DFT results

crystal; space group; system; theory; result
Sn4GeSi3; Pm; uniaxial strain ε = -3% along [010]; PBE+SOC; calculated band gap 0.00 eV
LiCrPBr; P3m1; -; HSE06; largest spin moment on one atom 3.262 μB